Task: estimate the LAK on r2SCAN geometries result for an O atom (bonded to 3 In and 1 Zn; 3.61 Å from the defect) at interstitial H (charge -1; as H on metal; nearest metals In at 1.9 Å, In at 1.9 Å, In at 2.5 Å, In at 3.1 Å and In at 3.4 Å) in amorphous oxide of In and Zn in the atomic ratio 2:1 (remark: such values missed their lab check; a learned potential made the glass; the structure isn't a minimum in HSE06; usually not the lowest form at this charge; includes a lasting rearrangement of the glass).
Answer: ¹⁷O NMR quadrupolar coupling parameter C_Q -2.63 MHz

Task: estimate the LAK on r2SCAN geometries result for an O atom (bonded to 2 Ga and 1 Zn; 3.92 Å from the defect) at interstitial H (charge +1; as a hydroxyl; nearest metals Zn at 2.4 Å, Zn at 2.5 Å, Ga at 2.6 Å, Zn at 2.7 Å and Ga at 3.0 Å) in amorphous Ga-Zn oxide (Ga:Zn = 2:1) (remark: such values missed their lab check; a learned potential made the glass; includes a lasting rearrangement of the glass).
Answer: ¹⁷O NMR quadrupolar coupling parameter C_Q 5.21 MHz

Q: What does r2SCAN+rVV10 give for a shorted capacitor of tetragonal (P42/nmc) HfO2 (100) between O-ended RuO2(100) electrodes (8 cation planes thick, clamped to the polar phase's lattice, pseudocubic indices, fourfold axis in the plane along the polar phase's long axis, rutile RuO2 strained to fit the film, abrupt single-domain model, at the narrower of its two interfaces) (remark: not checked against measurements; the film's middle turned polar; an electrode reconstructed; the film reconstructed here)?
A: The number of contacts from film Hf to electrode Ru, normalized by interface area is 15.3 per nm², the minimum Hf(film)–Ru(electrode) interatomic distance d_min is 2.88 Å and the average Hf(film)–Ru(electrode) bond length is 3.34 Å.

Q: What does ωB97X-D3(BJ) give for the transition state of the gas-phase ligand exchange Rh(EtCp)(CO)2 + AlH3 → RhH(CO)2 + AlH2(EtCp) (singlet path, step 1 of 2)?
A: The r_Al–C (bond formed during the reaction) is 2.30 Å and the Mayer bond order of the new Al–C bond made by the reaction is 0.43.

Q: What does PBEsol (partly with r2SCAN force constants) + T-matrix and Boltzmann transport give for a hydrogen dopant on a tellurium site in ZnTe (zinc telluride) (F-43m, #216) (charge state +1, off-site H (interstitial–vacancy-like), free-carrier scattering neglected, defect concentration 1×10²⁰ cm⁻³) (remark: the same calculation in r2SCAN missed its lab check on dopants that give free carriers; the defect's scattering is probably a little low)?
A: The 200 K lattice thermal conductivity is 8.94 W/m-K, the 400 K lattice thermal conductivity is 5.80 W/m-K and the 600 K lattice thermal conductivity is 4.32 W/m-K.

Q: What does r²SCAN give for an O atom (bonded to 1 In, 1 Ga and 1 Zn; 3.06 Å from the defect) at an O vacancy holding one H (charge +1; as H on metal; the missing O was bonded to 2 In and 1 Ga; nearest metals Ga at 1.9 Å, In at 2.3 Å, In at 2.3 Å, Zn at 3.0 Å and In at 3.7 Å) in amorphous In-Ga-Zn oxide (In:Ga:Zn = 1:2:1) (remark: not checked against measurements; a learned potential made the glass; without the cell's charged background, about 0.2 eV higher per unit of positive charge; with the core hole its sign may differ)?
A: The ΔE_B(O 1s, initial state) with respect to the pristine-film O average is -0.08 eV and the initial-state chemical shift of the O 1s XPS binding energy from the same atom's defect-free value is 0.07 eV.

Q: What does r²SCAN give for a single F atom inserted into amorphous Ta50C25N25 (single supercell, highest TS on the easiest percolation path, d(Ta) = 2.03, 2.11, 2.18 Å) (remark: a learned potential made the glass)?
A: The Bader atomic charge q(F) is -0.82 e, the approx. partial volume V_F is 9.7 Å^3 and the maximum host-atom displacement d_max (found for nitrogen) is 1.15 Å.

Task: estimate the r2SCAN+rVV10 result for a surface O atom (bonded to Ir, and to Si of the adsorbate; 0.8 Å above the adsorbate-free surface's top heavy atom) beside reacted SiBr4 (split into Br2Si (on Ir and O) and 2 × Br (on Ir)) on 0.25 ML O(fcc)/Ir(111)-(2×2) (surface concentration Γ = 0.98 nm⁻²) (remark: other products may be lower).
Answer: O-Ir bond distance 2.07 Å and d(O–Si_ads) 1.61 Å

Q: What does RPBE//rev-vdW-DF2 give for the dissociation of SiClN(CH3)2* into SiN(CH3)2* and Cl* on the Si-terminated HfSi(210) surface (lattice parameters b < c < a) (remark: not checked against measurements)?
A: The reaction energy with each species adsorbed separately is -0.26 eV.

Task: estimate the PBEsol result for the band of the Si-H stretch of SiH bonded to three Si (2 modes per cell) beside the reacting site before the step SiH3Cl(g) → SiH3* + Cl* (at two bonded surface atoms (bare Si and bare Si)) on otherwise H-terminated Si(110) (A_cell = 1.3 nm²).
Answer: intensity-weighted ⟨ν̃_harm⟩ 2082 cm^-1

Task: estimate the r²SCAN result for a native oxygen interstitial complexed with a tantalum dopant on a hafnium site in ordered Hf0.5Zr0.5O2 (Pc, #7) (polar orthorhombic phase, Hf and Zr in alternate (001) planes, charge -1, atom: Ta with 8 O at 1.96 to 2.29 Å, part of the defect).
Answer: QTAIM atomic charge of Ta in the ground state 2.93 e

Q: What does HSE06 give for an iridium dopant on a zirconium site in monoclinic zirconium dioxide (charge +2, spin 3/2, about C1 symmetry, nucleus: Ir with 6 O at 1.87 to 2.01 Å, part of the defect and with the most spin) (remark: transition-metal guests' couplings missed their lab check; much of the isotropic part may be the PAW potential's error; the PAW potential made test molecules' isotropic parts too large; the orbital term is left out, and may be large; the isotropic part lacks core polarization; in a test radical the isotropic part was over 25% off the all-electron value)?
A: The smallest-magnitude principal value of the ¹⁹³Ir hyperfine tensor is -69.5 MHz, the intermediate-magnitude principal value of the ¹⁹³Ir hyperfine tensor is -72.6 MHz and the largest-magnitude principal value of the ¹⁹³Ir hyperfine tensor is -73.8 MHz.

Task: estimate the binary-encounter-Bethe (BEB) theory on G0W0 levels//ωB97X-D3(BJ) result for gaseous Ti(OMe)4(NHMe2) (name: (dimethylamine)tetramethoxotitanium) (remark: not checked against measurements).
Answer: total electron-impact ionization cross section at the peak 33.3 Å² and electron kinetic energy at the ionisation cross-section peak (E_peak) 80 eV

Q: What does RPBE//rev-vdW-DF2 give for the reaction of 2 Ni(CH2CHCH2)2 with 3 SiH2Cl2, both gaseous, to give solid Ni2Si plus 2 SiHCl3 and 4 CH3CHCH2 in the gas phase (remark: this method missed its lab check, putting depositions too far uphill)?
A: The electronic energy of reaction is -4.93 eV, the reaction free energy at 200 °C with each gas at 1 bar is -5.50 eV, the reaction free energy at 300 °C with each gas at 1 bar is -5.68 eV and the reaction free energy at 400 °C with each gas at 1 bar is -5.85 eV.

Task: estimate the rev-vdW-DF2 result for NH2NH on MeCp-covered Rh(111) (MeCp coverage 1.9 nm⁻²) (lateral cell area: 1.57 nm²) (remark: this method missed its lab check on clean surfaces; the clean surface's cell may differ in width).
Answer: E_ads − E_ads(clean surface), positive if weaker 0.38 eV

Q: What does RPBE on rescaled r2SCAN geometries give for the F-S pair (F off-centre on a vacant Ru site and S on Ru's site) in Ru (P63/mmc) (96-site supercell, 2.59 Å apart, on lattice sites 2.71 Å apart, sharing no host neighbours, F beside 3 Ru) (remark: the same calculation in r2SCAN missed its lab check on indium's pairs in Cu and Ag; may include binding to the vacancy beside F; the interaction reaches far, so further shells and periodic images may matter)?
A: The E_bind (> 0 attractive, < 0 repulsive) is 1.013 eV.

Q: What does rev-vdW-DF2 give for the reaction SiCl3N(CH3)2* → SiCl2N(CH3)2* + Cl* on Si-terminated Mo5Si3(110) (remark: this method missed its lab check; the saddle is mainly another motion than the bond's breaking)?
A: The transition-state energy relative to the adsorbed reactant is 0.44 eV and the energy of the activated complex relative to the reactant in the gas phase is -0.15 eV.

Task: estimate the r2SCAN+rVV10 result for an α-In2Se3-structured In2Te3 single layer (single-domain polarization reversal in a frozen cell, starting from fourfold metal below, sixfold above, reaction coordinate s = path length in all-atom coordinates) (remark: not checked against measurements).
Answer: energy change from the starting configuration at s = 2.13 Å 49.6 meV per 5-atom cell, energy change from the starting configuration at s = 2.43 Å 51.0 meV per 5-atom cell and energy change from the starting configuration at s = 2.71 Å 51.2 meV per 5-atom cell

Task: estimate the optB88-vdW//rev-vdW-DF2 result for dissociation of adsorbed MoOCl4 into MoCl4* and O* on Si-terminated MoSi2(112) (tetragonal phase) bearing 6.5 CH3 per nm² (lateral cell area: 1.24 nm²) (remark: the same calculation in rev-vdW-DF2 missed its lab check on clean surfaces' barriers; the layer has a lower arrangement that the search missed; the saddle has no imaginary mode on a rigid slab; the surface itself rearranges; the layer rearranges into a higher form than its reference, and a lower one may exist; may include a further rebuilding of the surface; any barrier to entering the layer is left out).
Answer: energy of the activated complex relative to the reactant in the gas phase -0.28 eV

Task: estimate the HSE06-D3(BJ) result for the band of the rock of CH3 bonded to Si (mixed with the antisymmetric Si-C stretch of CH3 bonded to Si; the 2nd highest in wavenumber of 3 such; 2 modes per cell) at the reacting site after the step O-H* + SiMe3(NMe2) → O-SiMe3* + HNMe2 on (101)-oriented alpha-cristobalite SiO2 with 4.9 Q3 Si-OH surface sites per nm² (A_cell = 1.6 nm²) (remark: such values missed their lab check in r2SCAN+rVV10; the product may have lower forms).
Answer: intensity-weighted ⟨ν̃_harm⟩ 773 cm^-1

Q: What does rev-vdW-DF2 give for the reaction Cu(dmap)2* → Cu(dmap)* + dmap* on Al-terminated θ-CuAl2(001) precovered with 2.7 C2H5 per nm² (1.83 nm² cell, dmap: 1-dimethylamino-2-propoxide) (remark: this method missed its lab check on clean surfaces' barriers; the surface itself rearranges; an adsorbed state may be short-lived; the saddle has no imaginary mode on a rigid slab)?
A: The transition-state energy relative to the adsorbed reactant is 0.04 eV.

Q: What does ωB97M-V/C-PCM//B3LYP-D4 give for the aqueous oxidation of the In-P bond of In(OH)2(H2O)-PH2 (a cluster model of InP) by H2O2 (2 further explicit waters, etchant at 1 mol/L, multistep oxidation) (remark: this method missed its lab check; probably too high, as this functional overestimates saddles with a long O-O bond; includes the metal's uptake of water; the metal may hold too few waters)?
A: The Gibbs energy of the first transition state relative to the separated reactants (P-O forms, O-O breaks and H transfer, 25 °C) is 103.4 kJ/mol.

Task: estimate the HSE06 on r2SCAN geometries result for an O atom (bonded to 2 In, 1 Ga and 1 Zn; 3.35 Å from the defect) at interstitial H (charge -1; as a hydroxyl; nearest metals In at 2.7 Å, Zn at 2.7 Å, Zn at 2.7 Å, Ga at 2.9 Å and Zn at 3.0 Å) in non-crystalline In–Ga–Zn oxide with [In]:[Ga]:[Zn] = 2:1:2 (remark: such values missed their lab check; a learned potential made the glass; metals trap two of the electrons, and in HSE06 such forms are almost never as stable as charge +1; includes a lasting rearrangement of the glass).
Answer: ¹⁷O NMR quadrupolar coupling parameter C_Q -3.25 MHz

Task: estimate the HSE06 result for the oxygen interstitial (O_i) in the vicinity of the SiO2–4H-SiC(1-100) interface (4.7 Å inward from interface 2 in amorphous SiO2, bonded to 1 O + 1 Si at q = 0 and to 2 Si at q = -2) (remark: one site in one model; this method missed its lab check).
Answer: isotropic 17O hyperfine parameter at the most spin-polarized atom in charge state -1 -43.0 MHz